Calculated properties

Cd1 F6 Ni1 Rb2 in Fm-3m, no. 225, Fe_{Ni}, sublattice concentration 1/4 / LDA (remark: not the ground state) / net spin magnetisation per cell 10 Bohr magnetons / largest single-site spin moment (m_max) 3.803 Bohr magnetons
ordered Mg0.5Zn1.5SiO4 in C2, no. 5, V_{Zn}[0] (site 1 of 2), cell size N_atoms = 28 / SCAN+rVV10 / net spin magnetisation per cell 2 Bohr magnetons / largest single-site spin moment (m_max) 0.246 Bohr magnetons